Formula & Symmetry & Case & Theory & Remark & Result \\
\hline
Sn$_4$CuAu$_2$ & C2/m, monoclinic & (010)-plane biaxial strain: +1.5% & PET-OMat-S (machine-learned potential) & - & energy relative to the unstrained structure 1.809 meV atom⁻¹; average in-plane stress (σ$_{xx}$ + σ$_{yy}$)/2 (tensile > 0) 0.771 GPa \\
AlGa$_3$Se$_3$S & P3m1, trigonal & (0001)-plane biaxial strain: +1.5% & PET-MAD-S 1.6+D3(BJ) (machine-learned potential) & - & energy relative to the unstrained structure 4.103 meV atom⁻¹; average in-plane stress (σ$_{xx}$ + σ$_{yy}$)/2 (tensile > 0) 1.795 GPa \\
Al$_4$Ni$_5$W & P4/mmm, tetragonal & (001)-plane biaxial strain: -1.5% & r²SCAN & doubtful & energy relative to the unstrained structure 3.843 meV atom⁻¹ \\
cubic antiperovskite SnBa$_3$O & - & (001)-plane biaxial strain: -3% & r2SCAN+SOC & - & energy relative to the unstrained structure 17.06 meV atom⁻¹; average in-plane stress (σ$_{xx}$ + σ$_{yy}$)/2 (tensile > 0) -2.957 GPa \\
Ni$_5$Mn$_4$ & I4/mmm, tetragonal & (001)-plane biaxial strain: -3% & MEAM (force field) & not the ground state & energy relative to the unstrained structure 13.57 meV atom⁻¹; average in-plane stress (σ$_{xx}$ + σ$_{yy}$)/2 (tensile > 0) -6.587 GPa \\
Pd8Te & I4/mmm & +0.75% uniaxial strain along [110] & MACE-MPA-0 (machine-learned potential) & - & energy relative to the unstrained structure 0.117 meV atom⁻¹; axial stress under uniaxial loading (tensile positive) 0.318 GPa \\
HfSn$_2$F$_8$ & C2/m, monoclinic & +1.5% biaxial (001) strain at constant perpendicular cell length & rev-vdW-DF2 & - & energy relative to the unstrained structure 1.044 meV atom⁻¹; average in-plane stress (σ$_{xx}$ + σ$_{yy}$)/2 (tensile > 0) 1.309 GPa \\
Pb$_7$SSe$_5$Te & R3m, rhombohedral & +3% axial strain in the [0001] direction & GGA-PBEsol & - & energy relative to the unstrained structure 3.802 meV atom⁻¹; axial stress under uniaxial loading (tensile positive) 1.456 GPa \\
FeCoPd4Ni10 & C2/m & -1% uniaxial strain along [010] & EAM (force field) & - & energy relative to the unstrained structure 0.557 meV atom⁻¹; axial stress under uniaxial loading (tensile positive) -1.441 GPa \\
TiBaSe$_3$ & P6$_3$/mmc, hexagonal & +2% [0001] uniaxial strain, lateral dimensions fixed & PET-OMAD-S (machine-learned potential) & - & energy relative to the unstrained structure 2.782 meV atom⁻¹; axial stress under uniaxial loading (tensile positive) 1.776 GPa \\
CdPb$_4$Te$_5$ & I4/mmm, tetragonal & (001)-plane biaxial strain: +1% & r²SCAN & - & energy relative to the unstrained structure 2.095 meV atom⁻¹; average in-plane stress (σ$_{xx}$ + σ$_{yy}$)/2 (tensile > 0) 1.022 GPa \\
RuV$_7$ & I4/mmm, tetragonal & -4.5% [001] uniaxial strain, lateral dimensions fixed & PET-OMat-S (machine-learned potential) & - & energy relative to the unstrained structure 28.64 meV atom⁻¹; axial stress under uniaxial loading (tensile positive) -16.02 GPa \\
SnZnAgNaS$_4$ & I$\bar{4}$, tetragonal & (100)-plane biaxial strain: +2% & r²SCAN & - & energy relative to the unstrained structure 2.546 meV atom⁻¹; average in-plane stress (σ$_{xx}$ + σ$_{yy}$)/2 (tensile > 0) 0.838 GPa \\
GaZn$_3$Sr & I4mm, tetragonal & (110)-plane biaxial strain: +1.5% & PET-OMAD-S (machine-learned potential) & - & energy relative to the unstrained structure 2.250 meV atom⁻¹; average in-plane stress (σ$_{xx}$ + σ$_{yy}$)/2 (tensile > 0) 1.236 GPa \\
Y$_5$Ge$_2$O$_{12}$ & C2/m, monoclinic & -1.2% axial strain in the [100] direction & MACE-MPA-0 (machine-learned potential) & - & energy relative to the unstrained structure 1.069 meV atom⁻¹; axial stress under uniaxial loading (tensile positive) -2.130 GPa \\
In$_4$GaAs$_2$Sb$_3$ & I$\bar{4}$m2, tetragonal & +3% [100] uniaxial strain, lateral dimensions fixed & r²SCAN & - & energy relative to the unstrained structure 7.236 meV atom⁻¹; axial stress under uniaxial loading (tensile positive) 2.464 GPa \\
Bi$_4$Pt$_3$La$_3$ & I$\bar{4}$3d, cubic & (001)-plane biaxial strain: +1% & PET-OMAD-S (machine-learned potential) & - & energy relative to the unstrained structure 1.671 meV atom⁻¹; average in-plane stress (σ$_{xx}$ + σ$_{yy}$)/2 (tensile > 0) 1.004 GPa \\
chalcopyrite MgSiN$_2$ & I$\bar{4}$2d, tetragonal & (001)-plane biaxial strain: +1.2% & GGA-PBEsol & - & energy relative to the unstrained structure 1.426 meV atom⁻¹; average in-plane stress (σ$_{xx}$ + σ$_{yy}$)/2 (tensile > 0) 1.815 GPa \\
Cd5Hg2Te7 & R3m & +3% biaxial strain in the (0001) plane, other dimensions held & PET-MAD-S 1.6 (machine-learned potential) & - & energy relative to the unstrained structure 16.32 meV atom⁻¹; average in-plane stress (σ$_{xx}$ + σ$_{yy}$)/2 (tensile > 0) 2.342 GPa \\
HMnOI & Pmc2$_1$, orthorhombic & (010)-plane biaxial strain: -3% & CHGNet 0.3.0 (machine-learned potential) & - & energy relative to the unstrained structure 3.803 meV atom⁻¹; average in-plane stress (σ$_{xx}$ + σ$_{yy}$)/2 (tensile > 0) -1.121 GPa \\
Hf3Ge2 & P4/mbm & -3.6% biaxial strain in the (001) plane, other dimensions held & PET-OMAD-S (machine-learned potential) & - & energy relative to the unstrained structure 48.65 meV atom⁻¹; average in-plane stress (σ$_{xx}$ + σ$_{yy}$)/2 (tensile > 0) -12.96 GPa \\
GeSb$_2$Te$_4$ & R3m, rhombohedral & under +2.25% shear between [1$\bar{1}$00] and [0001] & LDA & - & energy relative to the unstrained structure 0.990 meV atom⁻¹; stress in shear 0.496 GPa \\
In$_8$As$_7$Sb & P$\bar{4}$m2, tetragonal & (001)-plane biaxial strain: +3.6% & GAM & doubtful & energy relative to the unstrained structure 14.21 meV atom⁻¹ \\
Al$_7$CoTa$_2$Ti$_2$ & Imm2, orthorhombic & -1.5% biaxial (001) strain at constant perpendicular cell length & PET-OMat-S (machine-learned potential) & - & energy relative to the unstrained structure 6.568 meV atom⁻¹; average in-plane stress (σ$_{xx}$ + σ$_{yy}$)/2 (tensile > 0) -4.723 GPa \\
SrAuAs & P-6m2 & +1.2% biaxial strain in the (0001) plane & PET-OMAD-S (machine-learned potential) & - & energy relative to the unstrained structure 3.917 meV atom⁻¹; average in-plane stress (σ$_{xx}$ + σ$_{yy}$)/2 (tensile > 0) 2.123 GPa \\
CdHgSTe & R3m, rhombohedral & (0001)-plane biaxial strain: -1% & r²SCAN & - & energy relative to the unstrained structure 1.642 meV atom⁻¹; average in-plane stress (σ$_{xx}$ + σ$_{yy}$)/2 (tensile > 0) -0.790 GPa \\
AuGeSb & F$\bar{4}$3m, cubic & +3% axial strain in the [110] direction & MACE-MPA-0 (machine-learned potential) & - & energy relative to the unstrained structure 0.825 meV atom⁻¹; axial stress under uniaxial loading (tensile positive) 0.330 GPa \\
Ga2S3 & Cm & +1.6% uniaxial strain along [001] & MACE-MPA-0 (machine-learned potential) & - & energy relative to the unstrained structure 0.656 meV atom⁻¹; axial stress under uniaxial loading (tensile positive) 0.513 GPa \\
AgCuHgGeTe4 & I-4 & +0.8% uniaxial strain along [110] & GGA-PBEsol & - & energy relative to the unstrained structure 0.251 meV atom⁻¹; axial stress under uniaxial loading (tensile positive) 0.373 GPa \\
Ti2FeCo2 & Immm & +1% uniaxial strain along [001] & EAM (force field) & - & energy relative to the unstrained structure 0.627 meV atom⁻¹; axial stress under uniaxial loading (tensile positive) 1.426 GPa \\
stannite ZnCu$_2$SiTe$_4$ & - & +3% biaxial (110) strain at constant perpendicular cell length & GGA-PBEsol & - & energy relative to the unstrained structure 18.36 meV atom⁻¹; average in-plane stress (σ$_{xx}$ + σ$_{yy}$)/2 (tensile > 0) 3.586 GPa \\
Hf2Nb2B3 & C2/m & +2% biaxial strain in the (001) plane & PET-OMAD-S (machine-learned potential) & - & energy relative to the unstrained structure 11.13 meV atom⁻¹; average in-plane stress (σ$_{xx}$ + σ$_{yy}$)/2 (tensile > 0) 6.250 GPa \\